## Mo-on-Al substitutional defect at a CsCl-type NiAl Σ5 (310)[001] symmetric tilt CSL boundary, number of solute atoms per unit GB area = 1.29 nm⁻²
RPBE results
remark: not checked against measurements
segregation energy from the same sort of site in bulk NiAl (negative if bound) at the most stable site: -0.36 eV